* Ir(acac)3 + O → Ir(CH3C(O)CC(CH3)O)(acac)2 + OH (reactants and products adsorbed on Ir(211)), acac: acetylacetonate: RPBE//rev-vdW-DF2 transition-state energy relative to the separately adsorbed reactants 1.21 eV